First-principles data

## Ca-Ga-Al compound CaGa3Al (space group I4mm, No. 107), neutral Al vacancy defect, 25-atom supercell
r2SCAN results
near-Fermi-level density of states (DOS, window half-width ≈ 0.4 eV): 0.305 states/eV per atom

## AgBi2O3F (space group P21/m, No. 11), (010) face, 5.3 Å slab
HSE06 results
E_surf: 0.36 J/m2

## rubidium tin chloride (RbSnCl3) (space group Amm2, No. 38)
PET-OMat-S (machine-learned potential) results
remark: doubtful: it relaxed to a cell whose proportions differ from the given one's by over 8%
cell volume per atom: 38.7 Å³ per atom

## Pb2MgCdSn2Se6 (space group C2, No. 5)
HSE06 results
crystallographic density D_x: 6.642 g/cc
mean nearest-neighbor separation: 2.850 Å
unit-cell edge length a: 7.315 Å
unit-cell parameter b: 12.61 Å
c: 7.317 Å
angle between the a and c axes of the conventional cell: 110.8 degrees

## BaScAs (space group P4/nmm), Pb substituting for As, 1 in 8
r2SCAN results
substitution energy: 1.97 eV

## Ti4InC2P (space group P-6m2, No. 187)
PBEsol results
formation energy per atom: -0.93 eV per atom

## alpha-SnO, two-dimensional (2D) nanosheet, 1 ML
rev-vdW-DF2 results
ionization potential (IP): 5.60 eV
experimental value: SnO (P4/nmm): ionisation energy 4.65 eV (film, p-type, measured in air, photoelectron spectroscopy in air)

## Ir-Sn compound IrSn2 (space group Fm-3m, No. 225), Mg dopant on a Sn site, 1/16 substitution
r2SCAN results
unit-cell edge length a: 6.353 Å
average bond length at the dopant site (4 nearest neighbors): 2.801 Å
ΔV_atom/V_atom: -0.385 %